Calculated properties

KBa3Nb4O12 [P4/mmm], neutral Nb interstitial, 40-atom cell; hybrid DFT (HSE06); density of states within about 0.4 eV of the Fermi energy: 0.220 states/eV per atom
La-Pt-Cu compound LaPtCu4 [#216], Zn at the Pt position (Zn_Pt), site fraction 1/4; r²SCAN+SOC; density of states within about 0.4 eV of the Fermi energy: 0.446 states/eV per atom
Mo-Cu-Al compound Mo3Cu4Al4 [#8], Ag at the Cu position (Ag_Cu) (site 4 of 4), site fraction 1/12; HSE12s+SOC; density of states within about 0.4 eV of the Fermi energy: 0.356 states/eV per atom
La4RuSn [C2/c], Sr substituting for La (next to 8 La, 2 Ru and 2 Sn), 1 in 16; DFT-PBEsol (remark: doubtful: the cells may differ in a second way, such as a distortion that only some of them made, so their differences needn't come from the stated change); density of states within about 0.4 eV of the Fermi energy: 0.984 states/eV per atom
Sr2Au3Ga [Pmm2]; DFT-PBEsol; density of states within about 0.4 eV of the Fermi energy: 0.517 states/eV per atom; VRH shear modulus G: 18.56 GPa; isotropic Young's modulus in the Voigt–Reuss–Hill (VRH) scheme: 50.09 GPa; ν_VRH: 0.349; longitudinal wave velocity of the polycrystalline aggregate: 2.906 km s⁻¹; vt (polycrystal): 1.398 km s⁻¹
rock-salt TiC [Fm-3m], Cu substituting for Ti, 1 in 16; DFT-PBEsol; density of states within about 0.4 eV of the Fermi energy: 0.221 states/eV per atom
hafnium zirconium tungsten nitride Hf2ZrW3N6 [#143]; DFT-PBEsol; density of states within about 0.4 eV of the Fermi energy: 0.162 states/eV per atom; mixing enthalpy with respect to P-6 HfWN2 and P-6 ZrWN2: 2.270 meV atom⁻¹
L11 AuCu, Cd at the Au position (Cd_Au), site fraction 1/16; r²SCAN+rVV10; density of states within about 0.4 eV of the Fermi energy: 0.297 states/eV per atom
Co-Ag-Al compound CoAgAl2 [#225], neutral Co-on-Ag antisite defect (Co_Ag), 32-site supercell; mBEEF; density of states within about 0.4 eV of the Fermi energy: 0.565 states/eV per atom
zirconium sulfide Zr2S3 [#12], neutral S vacancy (V_S) (site 2 of 2), 30-site supercell; r²SCAN+D3(BJ)-ATM; density of states within about 0.4 eV of the Fermi energy: 0.374 states/eV per atom
La-Ir-Co-Ni compound La18Ir3Co2Ni [#2]; SG4; density of states within about 0.4 eV of the Fermi energy: 1.185 states/eV per atom
aluminum boride AlB2 [#191]; DFT (r2SCAN); density of states within about 0.4 eV of the Fermi energy: 0.121 states/eV per atom
Mg-Mn-Pd compound MgMnPd14 [#123], neutral Mn-on-Pd antisite defect (Mn_Pd) (site 1 of 5), 32-site supercell; DFT (r2SCAN); density of states within about 0.4 eV of the Fermi energy: 0.915 states/eV per atom; near-EF spin polarization: -15.68 %; net spin magnetic moment per cell: 18.68 μB; maximum atom-resolved spin moment: 4.308 μB
MgY4AuZn2 [R-3m], In substituting for Mg, 1 in 4; hybrid DFT (HSE06); density of states within about 0.4 eV of the Fermi energy: 0.555 states/eV per atom
InAl5N5P [#156], neutral P-on-Al antisite defect (P_Al) (site 5 of 5), 48-site supercell; r²SCAN+D3(BJ); density of states within about 0.4 eV of the Fermi energy: 0.048 states/eV per atom
Ti-Ta-W-Ru compound TiTaWRu [#99], neutral W vacancy (V_W), 32-site supercell; vdW-DF3-opt2; density of states within about 0.4 eV of the Fermi energy: 0.691 states/eV per atom
Ru-Rh-Zn-Sn compound RuRhZnSn [#216]; DFT-PBEsol; density of states within about 0.4 eV of the Fermi energy: 0.361 states/eV per atom
platinum copper selenide Pt4CuSe8 [#166]; DFT (r2SCAN); density of states within about 0.4 eV of the Fermi energy: 0.225 states/eV per atom
tungsten boride W2B [#140], As at the W position (As_W), site fraction 1/16; DFT (LDA); density of states within about 0.4 eV of the Fermi energy: 0.508 states/eV per atom
Mg-Au-In compound Mg12AuIn3 [#123]; TM; density of states within about 0.4 eV of the Fermi energy: 0.429 states/eV per atom
lutetium cobalt hydride LuCoH3 [#63], neutral H vacancy (V_H) (4-fold site), 30-site supercell; r²SCAN+rVV10; density of states within about 0.4 eV of the Fermi energy: 0.198 states/eV per atom
Sc4GeAsTe2 [#10], neutral Ge-on-Sc antisite defect (Ge_Sc) (next to 1 As, 2 Ge and 3 Te), 32-site supercell; r²SCAN+SOC; density of states within about 0.4 eV of the Fermi energy: 0.296 states/eV per atom
Ca-Sc-Ga compound CaScGa [#129], Ge at the Ga position (Ge_Ga), site fraction 1/8; DFT (r2SCAN) (remark: doubtful: the average over energy may be far from the value at the Fermi level itself, and can even change the other way); density of states within about 0.4 eV of the Fermi energy: 0.497 states/eV per atom
Ni-Ag-In compound NiAgIn4 [#123], neutral Ni-on-Ag antisite defect (Ni_Ag), 24-site supercell; r²SCAN+rVV10; density of states within about 0.4 eV of the Fermi energy: 0.403 states/eV per atom
Y-Sc-Rh-Ni compound YScRhNi [#216], Nb at the Sc position (Nb_Sc), site fraction 1/8; rev-vdW-DF2; density of states within about 0.4 eV of the Fermi energy: 0.686 states/eV per atom
Nb2MnSi2 [P4/mbm], Ge substituting for Si, 1 in 12; DFT-PBEsol (remark: not the ground state); density of states within about 0.4 eV of the Fermi energy: 0.584 states/eV per atom; near-EF spin polarization: -9.40 %; net spin magnetic moment per cell: 13.73 μB; maximum atom-resolved spin moment: 2.317 μB
niobium selenide Nb5Se4 [#87]; DFT (LDA); density of states within about 0.4 eV of the Fermi energy: 0.578 states/eV per atom
Ba-Zn-Al compound Ba4ZnAl [#123], neutral Al-on-Zn antisite defect (Al_Zn), 24-site supercell; hybrid DFT (HSE06); density of states within about 0.4 eV of the Fermi energy: 0.739 states/eV per atom
palladium arsenide Pd3As [#1], Si at the As position (Si_As), site fraction 1/8; DFT-PBEsol; density of states within about 0.4 eV of the Fermi energy: 0.439 states/eV per atom
cesium uranium copper sulfide CsUCuS3 [#63]; DFT-PBEsol; density of states within about 0.4 eV of the Fermi energy: 0.966 states/eV per atom; near-EF spin polarization: 96.79 %; maximum atom-resolved spin moment: 1.766 μB
Ta-Mo compound TaMo2 [#139], Pb at the Mo position (Pb_Mo), site fraction 1/18; hybrid DFT (HSE06); density of states within about 0.4 eV of the Fermi energy: 0.464 states/eV per atom
barium palladium silver antimonide Ba2Pd3AgSb4 [#115]; optB88-vdW; density of states within about 0.4 eV of the Fermi energy: 0.447 states/eV per atom